Computed values

HSE06 ΔSCF on r²SCAN+rVV10 geometries run on hydroxylated α-cristobalite SiO2(101) (single silanols, 4.9 OH/nm²), C atom (in a molecule with no bond to the surface; bonded to H, C and N; one of 2 alike) of intact adsorbed imidazole, coverage 0.61 per nm² (remark: its lab check passed, but had no case like this) finished: C 1s XPS peak position on a binding-energy scale zeroed at the adsorbate-free surface's vacuum level and calibrated with one measured line = 290.83 eV